Simulation summary

compound  system  method  TS bond length of the new H-O bond [Å]  TS bond length of the new Pd-N bond [Å]  saddle-point distance R(N···H) of the bond broken in the reaction [Å]  transition-state Pd-O bond length, shorter of the two bonds broken [Å]  transition-state Pd-O bond length, longer of the two bonds broken [Å]
α-cristobalite SiO$_{2}$(101) with a single-silanol density of 4.9 nm⁻²  reaction O-Pd(acac)* + N2H4 → O-Pd(NHNH2)* + Hacac (co-reactant's ligand exchange; following O-H* + Pd(acac)2 → O-Pd(acac)* + Hacac; the grafted Pd is bonded to one O and one OH of the surface), 1.63 nm² cell  r²SCAN+rVV10  1.03  1.98  1.78  2.06  2.10